Computed values

compound, symmetry, case, method, remark, result
CaAuAl(100), "P4/nmm, #129", d_slab = 19.3 Å, hybrid DFT (HSE06), -, computed VBM–CBM gap 0.00 eV
LaTaN2O, Fmmm, -, MACE-MPA-0 (machine-learned potential), -, formation energy from the elements -2.04 eV per atom
gallium tantalate(110), "Pnc2, #30", d_slab = 8.5 Å, SevenNet-0 (machine-learned potential), -, surface energy γ 1.08 J m-2
Au3Cu(311), "Pm-3m, #221", d_slab = 3.6 Å, DFT-PBEsol, -, surface energy γ 1.22 J m-2
CsRbAgSb, "P2_1/m, #11", "Rb-site Ra (Ra_Rb), 1 out of 8", hybrid DFT (HSE06), doubtful, net spin magnetisation per cell 0.250 μB; largest atomic spin magnetic moment 0.021 μB
Ta2Rh2In, I4/mmm, -, PET-OMat-S (machine-learned potential), -, mean atomic volume 17.2 Å^3/atom
enargite-type copper thiophosphate, -, -, SCAN+rVV10, -, computed maximum gap around the Fermi energy 1.538 eV; computed energy of the lowest unoccupied state relative to the highest occupied state 1.538 eV
ordered GeS0.125Se0.875, "Pm, #6", "Ge-site Ga (Ga_Ge) (site 4 of 6), Ga doping level: 12.5%", DFT (LDA), doubtful: it relaxed to a cell whose proportions differ from the given one's by over 8%, computed maximum gap around the Fermi energy 0.266 eV; computed energy of the lowest unoccupied state relative to the highest occupied state 0.000 eV
Ba4Ag2Ga, "R-3m, #166", "neutral Ag-on-Ga antisite (Ag_Ga), 28-atom simulation cell, with respect to the elemental phases", DFT (r2SCAN), -, energy of formation 0.45 eV
Fe2CoGa, "P4/mmm, #123", "neutral N in an interstitial position (N_i), simulation box of 32 atoms", DFT-PBEsol, -, density of states N(E) averaged over approximately EF ± 0.4 eV 0.886 states/eV per atom; spin polarisation near the Fermi level -51.92 %; net spin magnetisation per cell 43.36 μB; largest atomic spin magnetic moment 2.416 μB
WNi3, P63/mmc, "(0001) surface, 8.4 Å film", DFT (LDA), -, density of states N(E) averaged over approximately EF ± 0.2 eV 0.795 states/eV per atom
Fe8Sn(001), "I4/mmm, #139", d_slab = 3.6 Å, DFT-PBEsol, -, average nearest-neighbor distance 2.430 Å; film thickness measured between the outermost atomic centers 2.983 Å; shortest interatomic contact 2.366 Å
Cs2RbNbOF5(100), "I4mm, #107", d_slab = 6.6 Å, AM05, -, electron work function 0.47 eV
Ti3TaWC5, "R3m, #160", "neutral vacant Ti site (Va_Ti) (site 2 of 3), simulation box of 40 atoms", hybrid DFT (HSE06), -, density of states N(E) averaged over approximately EF ± 0.4 eV 0.206 states/eV per atom
Rb6Zr3S2F16, "P1, #1", middle dopant pair, DFT (r2SCAN), doubtful: it includes the strain energy of another functional's geometry, pair interaction energy E_int (negative values indicate attraction) -2.824 eV
NiMoF6, "R-3, #148", "neutral Cu in an interstitial position (Cu_i), simulation box of 32 atoms", r2SCAN+rVV10, -, net spin magnetisation per cell 1 μB
Hf4NbC2N3(010), "Cm, #8", d_slab = 6.8 Å, HSE12s, doubtful: it includes the strain energy of another functional's geometry, surface energy γ 1.68 J m-2
ordered Hf0.5Ti0.5S2, "P2_1, #4", -, hybrid DFT (HSE06), -, mean atomic volume 18.7 Å^3/atom
AsNbO4, "P-1, #2", "sheet, 1 monolayer", HSE06+D3, -, computed direct band gap 4.558 eV
Ti8CN4, "R-3m, #166", "neutral vacant Ti site (Va_Ti) (4-fold site), 26-atom simulation cell, with respect to the elemental phases", DFT-PBEsol, -, energy of formation 4.52 eV
Sc2PtSn, P21/m, "(010) surface, 8.8 Å film", hybrid DFT (HSE06), -, density of states N(E) averaged over approximately EF ± 0.2 eV 0.295 states/eV per atom
γ-TiAl, P4/mmm, "Fe substituting for Al, 12.5% Fe", DFT (LDA), -, density of states N(E) averaged over approximately EF ± 0.4 eV 0.991 states/eV per atom; net spin magnetisation per cell 0.000 μB; largest atomic spin magnetic moment 0.001 μB
Hf4C3N(110), "P4/mmm, #123", d_slab = 6.9 Å, rev-vdW-DF2, -, density of states N(E) averaged over approximately EF ± 0.2 eV 0.182 states/eV per atom
TiFe2Al, P4/mmm, "Cd substituting for Al, 25% Cd", PBEsol+DMFT, -, maximum PM-phase persistent d-shell moment 0.488 μB; largest instantaneous d-electron local moment 1.745 μB